With rev-vdW-DF2//r2SCAN+rVV10, we obtain for the reaction O-H* + TaCl5 → O-TaCl4* + HCl on amorphous SiO2 with 4.1×10¹⁴ OH/cm² (surface cell area 1.45 nm²) (remark: r2SCAN+rVV10 missed its lab check on barriers; a lower path may exist; one patch of a glass that a learned potential made; the saddle may be that of another motion; the slab has a lower form) an activation barrier from the adsorbed state of 0.72 eV and a saddle-point energy relative to the isolated reactants of -0.28 eV.

With RPBE//r2SCAN+rVV10, we obtain for the reaction GeCl4(g) → GeCl3* + Cl* (dissociative adsorption) at two top atoms that surface each other across a trough (bare Si and bare Si) on Si(110) surface with its remaining dangling bonds terminated by H (1.25 nm² supercell) (remark: r2SCAN+rVV10 missed its lab check on barriers) an activation energy from the adsorbed state of 0.04 eV, an energy of the transition state above the separated reactants of 0.25 eV, a backward reaction barrier of 2.17 eV and an overall kinetic barrier (largest cumulative energy climb between any state and a later one) of 0.25 eV.